{"compound": "amorphous SiO2 with 4.1 OH per nm²", "system": "reaction O-H* + SiH2(NEt2)2 → O-SiH2(NEt2)* + HNEt2 (SiH2(NEt2)2 = bis(diethylamino)silane), 1.45 nm² cell", "method": "rev-vdW-DF2//r2SCAN+rVV10", "remark": "not checked against measurements; one patch of a glass that a learned potential made; the reference surface relaxed to a lower form; the slab has a lower form", "reaction energy to the adsorbed products, relative to the separated reactants [eV]": -1.27, "overall energy change of reaction from isolated reactants to isolated products [eV]": -0.85, "product desorption energy [eV]": 0.42}
{"compound": "ZnO in the P63mc structure containing 8.8×10²⁰ aluminum impurities per cubic centimeter on 2.08% of the zinc lattice positions", "system": "periodically repeated neutral dopants, lattice constants fixed at the undoped r2SCAN values, no SOC", "method": "TASK on r2SCAN geometries", "remark": "not checked against measurements", "ratio of doped to pristine band group velocity at the Fermi level, with supercell folding corrected for": 1, "Bloch character of the unfolded band at the Fermi energy [%]": 99, "aluminum admixture in the band at the Fermi energy [%]": 0.4, "pre-doping band weight on the replaced atom at EF [%]": 1.0}
{"compound": "amorphous Si3N4", "system": "reaction Si-N + H2S → Si-SH + H-N of one molecule with one Si-N bond, at one 1.65 Å bond picked as typical, with the attacked Si bonded to 4 N, and the leaving N to 2 Si at an angle of 129° to the bond", "method": "PBE0-D3(BJ) on r2SCAN+rVV10 geometries", "remark": "a learned potential made the glass; the attacked bond doesn't fully break", "calculated zone-centre energy gap of the cell at the product geometry [eV]": 4.94}
{"compound": "SiH2CH3(ads) → CH3(ads) + SiH2(ads) on TiSi(210) (Si termination, cell axes b < c < a)", "method": "optB88-vdW//rev-vdW-DF2", "remark": "not checked against measurements", "ΔE_rxn (species adsorbed separately) [eV]": 0.63}
{"compound": "SiH3CH3* dissociation into SiH2CH3* + H* on ScSi(010) (Sc/Si termination, c < a < b setting)", "method": "r2SCAN+rVV10//rev-vdW-DF2", "remark": "the same calculation in rev-vdW-DF2 missed its lab check", "activation barrier relative to the adsorbed reactant [eV]": 0.23, "saddle-point energy with respect to the gaseous reactant [eV]": -0.94}
{"compound": "amorphous InGaZnO4 (a-InGaZnO4)", "system": "O atom (bonded to 2 In, 1 Ga and 1 Zn; 3.39 Å from the defect) (the lower in shift of 2 such) at an O vacancy (charge 0; the missing O was bonded to 1 In, 1 Ga and 2 Zn; nearest metals In at 1.7 Å, Zn at 1.9 Å, Zn at 2.1 Å, Ga at 2.6 Å and In at 3.3 Å)", "method": "r2SCAN meta-GGA", "remark": "not checked against measurements; a learned potential made the glass; with the core hole its sign may differ", "initial-state O 1s binding energy relative to the average for oxygen in the defect-free film [eV]": -0.30, "initial-state oxygen 1s core-electron binding energy minus that of the same atom without the defect [eV]": -0.12}
{"compound": "surface reaction RuH(PF2)2(PF3)2_ads → RuH(PF2)2(PF3)_ads + PF3_ads over Ru(0001)", "method": "r2SCAN+rVV10//rev-vdW-DF2", "remark": "this method puts whole depositions too far uphill; a bond is so stretched that an adsorbate may be little more than its pieces", "ΔE_rxn (species adsorbed separately) [eV]": -0.33}
{"compound": "sphalerite ZnTe", "system": "point defect Y_Zn", "method": "DD-RSH-CAM", "remark": "this method missed its lab check", "minimum stable charge state [e]": -1}
{"compound": "bare TiN(100)", "system": "reaction GaMe3 → C3H8Ga* + H* (by C-H scission, with the H going to the surface's N; GaMe3 = trimethylgallium), 1.16 nm² cell, gas at 10 Pa", "method": "transition-state theory on rev-vdW-DF2//r2SCAN+rVV10", "remark": "this method missed its lab check on sticking probabilities; the product can fall back, so it assumes a further step that takes 1 s; with estimated vibrations", "log10(r_net / s⁻¹) per site at 150 °C, competing reactions neglected": -15.6, "log10(r_net / s⁻¹) per site at 250 °C, competing reactions neglected": -15.5, "log10(r_net / s⁻¹) per site at 350 °C, competing reactions neglected": -15.4, "log10(r_net / s⁻¹) per site at 450 °C, competing reactions neglected": -15.3}
{"compound": "decomposition of surface-bound Al(CH3)Cl to surface-bound AlCl and CH3 on aluminum-terminated Al3Ta(110)", "method": "r2SCAN+rVV10//rev-vdW-DF2", "remark": "the same calculation in rev-vdW-DF2 missed its lab check; the saddle has no imaginary mode on a rigid slab; the top lies below the separated reactants or products", "activation barrier relative to the adsorbed reactant [eV]": 0.80}
{"compound": "surface-chlorinated rutile-type TiO2(110) with Cl areal densities of 2.6 nm⁻² (terminal) and 2.6 nm⁻² (bridging)", "system": "etch step *TiCl2 + *O + HF(g) + HF(g) → *TiCl2-F + *O-H + HF(g) (HF splitting its H-F bond over TiCl2 and O, with a second HF as the proton's relay), initial bonds (Å) of one Ti at the site: O 1.83, O 1.84, O 1.96, O 2.01, Cl 2.47, Cl 2.50, cell area (nm²): 1.15", "method": "r2SCAN+rVV10", "remark": "not checked against measurements; a barrierless path may exist; a higher saddle may lie on the way; includes the strain of a crowded layer; other bonds change too; sensitive to the slab's thickness; the barrier may be largely the molecule's release from another site; the product isn't quite the equation's; the saddle covers only a later part of the step; the saddle covers only part of the step", "reverse reaction barrier with the products still adsorbed [eV]": 1.45}
{"compound": "bare Mo(110)", "system": "reaction Mo(NtBu)2(NMe2)2 → Mo(NtBu)(NMe2)2* + NtBu* (Mo(NtBu)2(NMe2)2 = bis(tert-butylimido)bis(dimethylamido)molybdenum) at a full inhibitor layer of (dimethylamino)trimethylsilane (bound by SiMe3(NMe2) → SiC5H14N* + ½ H2; 2.0 per nm²), 1.54 nm² cell, gas at 10 Pa", "method": "transition-state theory on optB88-vdW//r2SCAN+rVV10", "remark": "not checked against measurements; from a constrained structure, not a true saddle; its electronic state is in doubt; the final products' energy is unknown; the inhibitors move aside, over an unknown barrier; with estimated vibrations", "log10(r_net / s⁻¹) per site at 150 °C, competing reactions neglected": -43.2, "log10(r_net / s⁻¹) per site at 250 °C, competing reactions neglected": -36.2, "log10(r_net / s⁻¹) per site at 350 °C, competing reactions neglected": -31.4}
{"compound": "monoclinic HfO2", "space_group": "P21/c", "system": "point defect Cu_Hf, charge -2, spin 1/2, about C1 symmetry, nucleus: O with 1 Cu at 1.93 Å and 2 Hf at 2.01 to 2.08 Å, 1.93 Å from the atom with the most spin", "method": "PBEsol on HSE06 geometries", "isotropic ¹⁷O hyperfine constant A_iso [MHz]": -43.6, "uniaxial hyperfine constant b of the oxygen-17 nucleus (A∥ = a + 2b) [MHz]": -15.8, "¹⁷O quadrupole coupling constant [MHz]": -2.75, "site spin magnetisation (Voronoi-cell integration) [electrons]": 0.098}
{"compound": "monoclinic ZrO2", "space_group": "P21/c", "system": "Cl migration by the vacancy mechanism, path: the lowest for long-range travel within one plane, on O's site, paired with a vacancy of O, charge +3", "method": "r2SCAN meta-GGA", "remark": "a rival form or path lies close; not checked against measurements", "migration volume ΔVm = ∂Em/∂P [Å^3]": -8.0, "biaxial strain sensitivity of the activation energy for migration, (001) plane, tension positive [meV/%]": -91, "slope of the hopping barrier versus tensile strain for uniaxial loading along [100] [meV/%]": 79}
{"compound": "H-terminated Si(111) (one H per surface Si atom)", "system": "reaction Si-H* + GaMe3 → Si-GaMe2* + CH4 (ligand exchange on a hydrogen-ended surface), periodic cell with a 1.15 nm² cross section", "method": "HSE06-D3(BJ)//r2SCAN+rVV10 with a CCSD(T) cluster correction", "remark": "not checked against measurements", "initial-state adsorption energy ΔE_ads (negative if energetically favourable) [eV]": -0.46, "ΔE from infinitely separated reactants to infinitely separated products [eV]": -0.96, "E(adsorbed products before desorption) − E(separated reactants) [eV]": -1.09, "desorption energy E_des of the gaseous product [eV]": 0.14}
{"compound": "amorphous multicomponent oxide with In, Ga and Zn cations in a mole ratio of 1:3:2", "system": "O atom (bonded to 1 Ga and 2 Zn; 3.55 Å from the defect) at interstitial H (charge -1; as a hydroxyl; nearest metals Ga at 2.4 Å, Ga at 2.5 Å, Ga at 2.5 Å, Ga at 2.7 Å and In at 3.3 Å)", "method": "LAK on r2SCAN geometries", "remark": "such values missed their lab check; a learned potential made the glass; it may ionize in a larger cell; metals trap two of the electrons, and in HSE06 such forms are almost never as stable as charge +1", "¹⁷O C_Q [MHz]": 4.87}
{"compound": "rutile TiO2 supercell (8 formula units) with 1 Pb substituting for Ti and 2 F for O", "system": "Imm2 symmetry, lowest in energy of the configurations tested, relaxed at zero stress", "method": "r2SCAN+rVV10", "remark": "not checked against measurements", "Pb effective coordination number": 5.5, "maximum displacement d_max of Pb from its ideal site [Å]": 0.46, "maximum displacement d_max of O from its ideal site [Å]": 0.50, "maximum displacement d_max of F from its ideal site [Å]": 0.34}
{"compound": "the gas-phase dissociative ionization e⁻ + AsH(NHMe)2 → AsH(NHMe)⁺ + NHMe + 2 e⁻", "method": "B2GP-PLYP-D3(BJ)//ωB97X-D3(BJ)", "remark": "not checked against measurements", "0 K thermochemical limit for the reaction [eV]": 9.52}
{"compound": "Heusler Pd2ScAl", "system": "r2SCAN-optimized geometry", "method": "LAK + Boltzmann transport with a constant mean free path", "remark": "the same calculation in r2SCAN missed its lab check; the lattice has imaginary phonons at 295 K in one or more functionals", "weak-field ordinary Hall coefficient at 295 K [×10⁻¹⁰ m³/C]": 1.28}
{"compound": "BaAu2Sn2", "space_group": "P4/nmm", "system": "r2SCAN structure", "method": "LAK + Boltzmann transport with a constant relaxation time", "remark": "the same calculation in r2SCAN missed its lab check on Hall coefficients for a constant mean free path; so anisotropic that a polycrystal's value can lie far from the mean", "normal Hall coefficient at 295 K (low field along a, negative for n-type conduction) [×10⁻¹⁰ m³/C]": 5.17, "weak-field ordinary Hall constant at 295 K for a c-axis field (positive if hole-like) [×10⁻¹⁰ m³/C]": -2.01, "orientation-averaged normal Hall coefficient at 295 K (low field, negative for n-type conduction) [×10⁻¹⁰ m³/C]": 2.78}
{"compound": "aqueous conversion of [Fe(C4H3O6)(H2O)3] (octahedral, sextet, ligand bound by 1 alcohol O and 2 carboxyl O, protonated at alcohol O) to [Fe(C4H4O6)(OH)(H2O)4] (octahedral, sextet, ligand bound by 1 carboxyl O, protonated at alcohol O ×2)", "system": "balanced by liquid water; ligand, in any protonation state: L-tartrate", "method": "PBE0-D3(BJ)/SMD//B3LYP-D4 with no outer waters", "remark": "not checked against measurements", "standard Gibbs energy change at 25 °C [kJ mol⁻¹]": 30.6}
{"compound": "amorphous HfF4", "system": "top Hf atom (originally bonded to 6 F) carrying 2 acac (the surface has 2 F fewer), 1.39 nm² cell", "method": "r2SCAN+rVV10", "remark": "a state may be metastable; one site of one small amorphous model", "atoms-in-molecules (AIM) Bader charge of Hf [e]": 2.84, "total net charge on the ligands (Bader) [e]": -1.12, "outward atomic displacement of Hf [Å]": 0.37, "shortest Hf-surface bond distance, d_min [Å]": 2.13, "no. of Hf-surface bonds left": 3}
{"compound": "Rh(cod)Cp adsorbed on Rh(111) precovered with 5.7 NH per nm²", "system": "1.57 nm² cell, cod: 1,5-cyclooctadiene", "method": "optB88-vdW//rev-vdW-DF2", "remark": "the same calculation in rev-vdW-DF2 missed its lab check on clean surfaces; it binds differently on the clean surface", "change in adsorption energy relative to the clean surface (positive = weaker binding) [eV]": 0.26}
{"compound": "substitutional chlorine impurity (Cl_O) in an amorphous oxide of In and Zn in the atomic ratio 2:1", "system": "EF = EC, relative to ½Cl2 and ½O2, O site with In neighbors at 2.07, 2.15, 2.23 and 2.52 Å in the pristine host", "method": "HSE06 hybrid DFT", "remark": "a learned potential made the glass; not checked against measurements; one site in one model; includes a lasting rearrangement of the glass", "energy of formation for charge state +1 [eV]": 0.95}